DFT results

When S_{O}-V_{O} in monoclinic HfO2 (on the O site with 3 Hf neighbours at a mean 2.08 Å and the O site with 3 Hf neighbours at a mean 2.08 Å, net spin 1 μB at charge +3 and 0 μB at charge +2, in a metastable form at charge +2) is calculated with DD-r2SCAN (remark: it has rearranged away from the named sites; one charge is never the lowest (negative U); such values missed their lab check), the emission linewidth at 0 K for electron capture by the +3 charge state is 0.59 eV.
We ran DFT-r2SCAN on an O atom (bonded to 4 In; 3.96 Å from the defect) at an O vacancy (charge 0; the missing O was bonded to 3 In; nearest metals In at 1.6 Å, In at 2.0 Å, In at 2.4 Å, Zn at 3.1 Å and In at 3.5 Å) in a-InZnO (In:Zn = 2:1) (remark: not checked against measurements; a learned potential made the glass; with the core hole its sign may differ) and found that its initial-state O 1s core-level binding energy shift relative to the O average in the defect-free film is -0.26 eV and its defect-induced initial-state shift in the O 1s binding energy of the same atom is -0.05 eV.
We ran DD-r2SCAN on the point defect Fe_{Si} in beta-Si3N4 (in its lowest form at each charge) (remark: the spin is unsure; the supercell may bias an open shell's anisotropy; not checked against measurements) and found that its algebraically smallest eigenvalue of Pij, the elastic dipole tensor, in the 0 charge state (positive if the crystal expands) is 11.1 eV, its middle principal value of the elastic dipole tensor Pij at q = 0 (positive = expands the crystal) is 11.2 eV and its largest eigenvalue of the defect force-dipole tensor at charge 0 (positive when the defect expands the lattice) is 16.6 eV.
When the band of the symmetric C-H stretch of CH3 bonded to C (mixed with the antisymmetric C-H stretch of CH2 bonded to C and N; one mode per cell) at the reacting site after the step (O)2Hf(NEtMe)2* + H2O → (O)2Hf(NEtMe)(OH)* + HNEtMe (earlier: Hf(NEtMe)4 binds at O-H and loses NEtMe as HNEtMe, then the grafted group loses NEtMe as HNEtMe to another O-H) on amorphous SiO2 with 4.1 OH per nm² (1.5 nm² cell) is calculated with r2SCAN+rVV10 (remark: not checked against measurements; one small patch, and a learned potential made the glass; the product may have lower forms), the IIR per cell (E ⊥ surface) is 22 km/mol.
When O_{N}-Ti_{Al} in AlN (charge +1, spin 1/2, about Cs symmetry, nucleus: Al with 4 N at 1.89 to 1.90 Å, 3.18 Å from the atom with the most spin, mean of 2 alike) is calculated with r2SCAN on HSE06 geometries (remark: the isotropic part lacks core polarization), the ²⁷Al isotropic hyperfine coupling constant is 4.51 MHz and the ²⁷Al anisotropic hyperfine constant b (A∥ = a + 2b) is 0.70 MHz.
When an O atom (bonded to 2 In and 1 Ga; 3.31 Å from the defect) at interstitial H (charge -1; as a hydroxyl; nearest metals Ga at 2.5 Å, In at 2.5 Å, In at 2.7 Å, In at 2.7 Å and In at 2.8 Å) in a-InGaO (In:Ga = 1:1) is calculated with DFT-r2SCAN (remark: not checked against measurements; a learned potential made the glass; it may ionize in a larger cell; metals trap two of the electrons, and in HSE06 such forms are almost never as stable as charge +1; includes a lasting rearrangement of the glass; without the cell's charged background, about 0.2 eV higher per unit of positive charge; with the core hole its sign may differ), the initial-state O 1s core-level binding energy shift relative to the O average in the defect-free film is -0.04 eV and the defect-induced initial-state shift in the O 1s binding energy of the same atom is 0.08 eV.
When the point defect W_{Si} in Si (charge -1, spin 1/2, about D2d symmetry, nucleus: Si with 4 Si at 2.35 to 2.36 Å, 3.88 Å from the atom with the most spin, mean of 8 alike) is calculated with DFT-HSE06, the spin density integrated over the atom's Voronoi cell is 0.004 electrons and the p-projected spin magnetization within the atom's PAW sphere is 0.002 electrons.
When an O atom (bonded to 3 Ga at 1.82 to 1.89 Å) (the higher in coupling of 2 such) in a-InGaO (In:Ga = 1:5) (defect-free, quenched sample 8) is calculated with HSE06 on r2SCAN geometries (remark: such values missed their lab check; a learned potential made the glass), the nuclear quadrupole coupling constant C_Q of ¹⁷O is 6.27 MHz.